DFT results

Formula & Symmetry & System & Method & Result \\
\hline
La2CoMnO6 & R-3 & In substituting for Mn, 1 in 4 & r2SCAN meta-GGA & unit-cell edge length a 5.571 angstrom; cell parameter along the c axis 13.39 angstrom; average distance from the impurity site to the 6 nearest atoms 2.112 angstrom; relative change in volume per atom 3.445 % \\
Al4 C5 Zr2 & R-3m, no. 166 & Cl-for-C substitution (Cl_C) (next to 3 Al and 3 Zr), on 1 of 20 sublattice sites & r2SCAN meta-GGA & unit-cell edge length a 3.363 angstrom; cell parameter along the c axis 41.34 angstrom; average distance from the impurity site to the 6 nearest atoms 2.549 angstrom; relative change in volume per atom 2.031 % \\
Mo2 Sb3 & C2/m, no. 12 & Bi-for-Sb substitution (Bi_Sb) (site 3 of 3), on 1 of 18 sublattice sites & r2SCAN meta-GGA & unit-cell edge length a 14.59 angstrom; length of lattice vector b 3.418 angstrom; cell parameter along the c axis 10.50 angstrom; average distance from the impurity site to the 5 nearest atoms 2.866 angstrom; relative change in volume per atom 0.677 % \\
rhombohedral vanadium sesquioxide & - & H-for-O substitution (H_O), 16.7% H substitution & r2SCAN meta-GGA & unit-cell edge length a 5.051 angstrom; cell parameter along the c axis 13.77 angstrom; average distance from the impurity site to the 4 nearest atoms 2.040 angstrom; relative change in volume per atom 0.600 % \\